First-principles data

With DFT (PBEsol), we obtain for titanium-site zirconium (ZrTi) (12-fold site) in Ti₂As (space group P31m) (1 out of 18) a density of states within about 0.4 eV of the Fermi level of 0.932 states/eV per atom.

With HISS, we obtain for PtAg₃(112̄0) surface (space group R3̄m) (5.6 Å thick film) a calculated band gap of 0.0 eV.

With DFT (r2SCAN), we obtain for Bi substituting for Pt in Pt (space group Fm-3m) (1 in 27) a lattice constant a of 3.967 Å, a mean distance from the doped site to its 12 nearest neighbours of 2.830 Å and a change in volume per atom of 2.053 %.

Calculations on Mg₃Sc₃CuGe₂ (space group P6̄2m) with PET-OMAD-S (machine-learned potential) yield a formation energy of -0.5 eV/atom.

As measured, VPt3 (phase not stated) has an ordered moment of 1 μB (for V, 1.7 K, atomically ordered). With DFT (PBEsol), we obtain for VPt₃ (space group Pm3̄m) a density of states within about 0.4 eV of the Fermi level of 1.026 states/eV per atom, a spin polarisation near the Fermi level of 65.02 % and a largest spin moment on one atom of 1.415 μB.

With DFT (PBEsol), we obtain for Sn substituting for Ta (16-fold site) in Ta3Nb3Co7 (space group R3m) (1 in 12) a density of states within about 0.4 eV of the Fermi level of 1.180 states/eV per atom.

With DFT (PBEsol), we obtain for FeAu₄ (space group I4/mmm) a transverse speed of sound in a polycrystal of 1.443 km/s and an elastic Debye temperature of 193.1 K.

With DFT (PBEsol), we obtain for a (100)-oriented slab of V₂MoAu (slab thickness of about 9 Å, indexed in the ordered cell, Au atoms nearest the surface replaced with Cu) a work function of 3.9 eV.

Calculations on a sheet of Ge4SSe3 (space group P21/m) (1 layer) with rVV10 yield an electron affinity of 3.5 eV.

Calculations on CaNiGa₂ (space group Cmcm) with hybrid DFT (HSE06) (remark: doubtful: it includes the strain energy of another functional's geometry) yield a formation energy of -0.5 eV/atom.

Calculations on SbGaS₂Te (space group Cc) with DFT (r2SCAN) (remark: doubtful) yield a mean electron effective mass of 0.65 m_e.

Calculations on a neutral copper vacancy defect (VCu) (site 2 of 3) in Cu₂GeTe₃ (space group Fdd2) (24 atoms/cell) with DFT (r2SCAN) yield a mean outward shift of the defect site's first shell of neighbours of -0.114 Å and a largest shift of a host atom of 0.132 Å.

Calculations on bromine-site sulfur (SBr) in zincblende LiBr (1 out of 27) with r2SCAN+rVV10 yield a net spin moment of the cell of 1 μB and a largest spin moment on one atom of 0.604 μB.

Calculations on a (010) film of MgZrNi2 (about 10 Å thick (on the ordered crystal's own axes), with In for the outermost Mg) with DFT (LDA) yield a density of states within about 0.2 eV of the Fermi level of 0.785 states/eV per atom.

With hybrid DFT (HSE06), we obtain for a neutral rhodium vacancy defect (VRh) in Nb₂Ir₉Rh (space group P4/mmm) (supercell size: 48 atoms, reference: pure elements) (remark: doubtful: it includes the strain energy of another functional's geometry) a formation energy of 1.8 eV.

With r2SCAN+SOC, we obtain for Ca₅Pt₂ (space group C2/c) (remark: doubtful: it includes the strain energy of another functional's geometry) a formation energy of -0.7 eV/atom.

With DFT (PBEsol), we obtain for Hf3ZnO (space group Cmcm) a lowest optical phonon at the zone centre (negative if imaginary) of 78.05 cm⁻¹.

Calculations on Bi₂Sb₄S₃Te₆ (space group Cm) with HISS yield a mean electron effective mass of 0.24 m_e.

With DFT (r2SCAN), we obtain for a neutral copper vacancy defect (VCu) in ScCu₂O₄ (space group I4₁/a) (supercell size: 28 atoms, reference: pure elements) a formation energy of 2.6 eV.

Calculations on BeZnTeS (space group Cm) with DFT (r2SCAN) (remark: doubtful) yield a hole mass (harmonic mean over directions) of 0.339 m_e.

With rVV10, we obtain for As substituting for Se (site 3 of 4) in TiMo3Se8 (space group Pmm2) (1 in 16) a substitution energy of 1.3 eV.

Calculations on the (110) surface of Ba2YNbO6 (space group Fm-3m) (5.9 Å film) with MACE-MPA-0 (machine-learned potential) yield a surface energy of 1.2 J/m2.

Calculations on AgPbSeF (space group P4/nmm) with HISS yield a calculated widest gap near the Fermi level of 2.241 eV and a calculated gap between filled and empty levels of 2.241 eV.

With DFT (r2SCAN), we obtain for Ti₂Ru₅Al₃(110) surface (space group P2/m) (11.1 Å thick film) a work function of 3.8 eV.

Calculations on ordered ZrTe₀.₅Se₀.₅ (space group Amm2) with hybrid DFT (HSE06) yield a density of states within about 0.4 eV of the Fermi level of 0.315 states/eV per atom, a shear modulus (Hill average) of 70.64 GPa, a Young's modulus (Hill average) of 175.6 GPa, a highest zone-centre vibration of the computed cell of 230.3 cm⁻¹, a Poisson's ratio (Hill average) of 0.243 and a longitudinal speed of sound in a polycrystal of 5.279 km/s.

With DFT (r2SCAN), we obtain for a (110)-oriented slab of CoTi₂Se₄ (~10 Å thick) (remark: doubtful) a work function of 4.8 eV.

Calculations on the (110) surface of inverse Heusler Mn2CoGe (space group F-43m) (8.0 Å film) with DFT (LDA) (remark: doubtful: the run may have ended in a false, metastable or unconverged electronic or spin state) yield a net magnetic moment of 1.1 μB/atom.

With DFT (r2SCAN), we obtain for zinc-site copper (CuZn) in PbSn₂ZnS₄ (space group P1) (1 out of 4) a lattice constant a of 3.957 Å, a lattice constant b of 6.830 Å, a lattice constant c of 7.946 Å, a mean distance from the doped site to its 4 nearest neighbours of 2.331 Å and a change in volume per atom of -1.825 %.

Calculations on neutral antisite lanthanum on the gold sublattice (LaAu) in LaYAuZn (space group F4̄3m) (supercell size: 32 atoms, reference: pure elements) with hybrid DFT (HSE06) (remark: doubtful: it includes the strain energy of another functional's geometry) yield a formation energy of 2.7 eV.

Calculations on ordered Hf₀.₅Zr₀.₅Ge(110) surface (space group Pmc2₁) (9.4 Å thick film) with r2SCAN+SOC yield a calculated band gap of 0.0 eV.

With HSE12, we obtain for CdZn₂STe₂ (space group P3m1) a calculated band gap of 1.9 eV.

Calculations on In₄Ga₂N₅As (space group P1) with HISS yield a density of states within about 0.4 eV of the Fermi level of 0.051 states/eV per atom.